Simulation summary

RPBE predicts that P substituting for Si at the B20 CoSi(001)/Ti-terminated TiN(111) coincidence interface (1 solute per 1.15 nm², 6:15 surface unit cell match, twist angle 0°, TiN strain 1.5% and -2.4%) (remark: not checked against measurements; an idealized interface, with no sites tried inside the TiN; the interface was relaxed in a higher electronic state) has an E_seg at the most stable segregation site, relative to a substitutional site in bulk CoSi (negative if bound) of -0.87 eV.
GGA-PBEsol predicts that Cl substituting for Si at the coincidence interface of B20 CoSi(001) with Ta-terminated WC-type TaN(0001) (1 solute per 1.54 nm², 8:21 surface unit cell match, twist angle 0°, TaN strain -0.5% and -1.5%) (remark: not checked against measurements; an idealized interface, with no sites tried inside the TaN; the interface was relaxed in a higher electronic state) has an E_seg at the most stable segregation site, relative to a substitutional site in bulk CoSi (negative if bound) of -2.02 eV.
r²SCAN predicts that S substituting for Si at the coincidence interface of B20 CoSi(001) with Ru(0001) (substituting on the most open Si site, one solute atom per 0.96 nm², matched at 5:15 surface cells, rotated by 11.6°, Ru strained by 2.5% and -1.4%) (remark: not checked against measurements; an idealized interface, with no sites tried inside the Ru; the host has moments that may be an artifact; the interface was relaxed in a higher electronic state) has a segregation energy E_seg (zero: solute substituting in bulk CoSi, negative: bound) of -1.01 eV.
RPBE predicts that Sb substituting for Si at the coincidence interface between O-terminated α-quartz SiO2(0001) and B20 CoSi(001) (1 solute per 1.54 nm², 8:7 surface unit cell match, twist angle 0°, SiO2 strain 2.9% and 1.8%) (remark: not checked against measurements; an idealized interface, with no sites tried inside the SiO2; the partner has distorted; the host has moments that may be an artifact; the interface was relaxed in a higher electronic state) has an E_seg at the most stable segregation site, relative to a substitutional site in bulk CoSi (negative if bound) of -1.78 eV.